Simulation summary

Formula & System & Method & Remark & Result \\
\hline
amorphous phase of In-Ga-Zn-O with 4:1:1 cation stoichiometry & 102 O atoms, non-defective cell, melt-quench realization 5 & r2SCAN meta-GGA & such values missed their lab check; a learned potential made the glass & absolute oxygen-17 quadrupolar coupling C_Q averaged over all oxygen atoms 3.15 MHz; site-averaged magnitude of the ¹⁷O NMR quadrupolar coupling C_Q (37 sites with 3 metal atoms in the first coordination shell) 4.57 MHz; site-averaged magnitude of the ¹⁷O NMR quadrupolar coupling C_Q (61 sites with 4 metal atoms in the first coordination shell) 2.39 MHz; site-averaged magnitude of the ¹⁷O NMR quadrupolar coupling C_Q (4 sites with 5 metal atoms in the first coordination shell) 1.68 MHz \\
amorphous In-Zn mixed oxide with a molar In-to-Zn ratio of 1:1 & defectless & r²SCAN with semicore states & such values missed their lab check; a learned potential made the glass & mean absolute C_Q(¹⁷O), avg. of 7 quenched samples 2.64 MHz; mean absolute ¹⁷O quadrupolar coupling constant C_Q (minimum of 7 quenched samples) 2.50 MHz; site-averaged absolute NQCC (C_Q) of O-17, maximum among 7 quenched structures 2.87 MHz; 1σ variation of the mean ¹⁷O C_Q magnitude across 7 quenched samples 0.13 MHz; mean size of the quadrupole coupling C_Q of ⁶⁷Zn, mean over 7 quenched samples 21.8 MHz; lowest average absolute ⁶⁷Zn quadrupole coupling constant C_Q of 7 quenched models 19.6 MHz \\